Computed values

With r²SCAN+rVV10, we obtain for Tl4SeCl2 (#122) a crystal density of 7.64 g/cm³, an energy relative to competing phases of 34 meV per atom and an atomization energy per atom of 2.95 eV/atom.
With HSE06 hybrid DFT, we obtain for BaMgSbCl (R-3m) a theoretical minimum vertical gap between the valence and conduction bands of 2.22 eV.
With HSEsol, we obtain for Cs2AgBiBr6 (#225) a volume per atom of 35.1 Å3/atom.
Calculations on Cu3Hg4Ga (#123) with r2SCAN meta-GGA yield a volume per atom of 17.5 Å3/atom.